DFT results

Cu2STe in #36
functional: DFT (PBEsol)
elastic Debye temperature: 194.8 K

N4Nb2TiZr in #25
functional: DFT (PBEsol)
elastic Debye temperature: 716.2 K

Mg5P4Sr in #164
functional: SG4
elastic Debye temperature: 440.0 K

Cu2HgSnS3Te in Cm
functional: PET-MAD-S 1.6 (machine-learned potential)
elastic Debye temperature: 220.6 K

GeHfPd in #62
functional: DFT (r2SCAN)
elastic Debye temperature: 345.9 K

H6IrY in #166
functional: hybrid DFT (HSE06)
elastic Debye temperature: 427.8 K

Cd2AlNO2 in Cmc21
functional: DFT (PBEsol)
elastic Debye temperature: 357.5 K

AuMgTa2 in #123
functional: HSEsol
elastic Debye temperature: 266.5 K

GaNiZn in #74
functional: DFT (PBEsol)
elastic Debye temperature: 377.8 K

K2SbTe4Y in #10
functional: DFT (PBEsol)
elastic Debye temperature: 192.3 K

Be2P2Sr in #164
functional: DFT (PBEsol)
elastic Debye temperature: 521.4 K

Br2Cl2Cs2I2S in #69
functional: DFT (PBEsol)
elastic Debye temperature: 140.0 K